Calculated properties

BaOBr (C2/m)
functional: HSE06+D3
frequency of the lowest Γ-point optical mode (negative values denote imaginary frequencies): 53.80 cm^-1

CoMo (P4/mmm), -2% biaxial strain in the (001) plane
functional: GGA-PBEsol
frequency of the lowest Γ-point optical mode (negative values denote imaginary frequencies): 184.9 cm^-1